Computed values

Within RPBE on r²SCAN geometries, a manganese dopant on a carbon site in C₂SiTi₃ (P6₃/mmc) is found to have a magnetic moment on the Mn atom of 0.44 Bohr magnetons.
Within RPBE on r²SCAN geometries, a manganese dopant on a vanadium site in NV₂ (P3̄1m) is found to have a magnetic moment on the Mn atom of 2.14 Bohr magnetons.